{"compound": "fourth transition state in the aqueous cleavage of the Ge-O bond of Ge(OH)3-OSiH3 (a cluster model of SiGe's oxide) by water", "system": "6 further explicit waters, in pure water, associative path; at this point: Ge-O breaks", "method": "ωB97M-V/SMD//B3LYP-D4", "Ge–O(leaving group) Wiberg bond index": 0.19, "net atomic charge of the germanium centre from intrinsic atomic orbitals [e]": 1.74, "IAO charge on the leaving O [e]": -0.87}